Calculations on ordered Mg₀.₈Hg₀.₂S in R3m with evGW0@PBEsol yield a calculated energy gap of 2.3 eV. Calculations on PbSnS2 in P4/mmm with HSE06 yield a mean atomic volume of 26 Å3/atom.